DFT results

## PtS10Sn4 (space group P-3m1, No. 164)
r2SCAN+rVV10 results
theoretical electronic band gap: 0.9 eV

## C5H5NO3 (space group Pnma, No. 62), at a pressure of 1 GPa
SevenNet-0+D3(BJ) (machine-learned potential) results
lowest ω_opt(Γ) (< 0 if imaginary): -44.56 1/cm

## AlCuTe2 (space group I-42d, No. 122), uniaxial strain ∥ [100]: -0.8%
PBEsol results
m_e*: 0.10 m_e

## Y2Pt4PbGa (space group P-3m1)
OFR2 results
formation enthalpy: -0.9 eV atom⁻¹

## Gd3Si2 (space group P4/mbm)
PBEsol results
average volume per atom: 23 Å³ per atom

## Ba2Lu2O5 (space group C2/m, No. 12)
SCAN results
remark: doubtful: it includes the strain energy of another functional's geometry
formation enthalpy: -3.4 eV atom⁻¹

## NbB4 (space group Immm)
PET-OMat-S (machine-learned potential) results
formation enthalpy: 0.0 eV atom⁻¹

## Mn2Fe5Co (space group P4mm)
rev-vdW-DF2 results
DOS within ~0.2 eV of E_F: 0.947 states/eV per atom
near-E_F spin polarization: 45.00 %
largest local spin magnetic moment μ_spin: 2.504 Bohr magnetons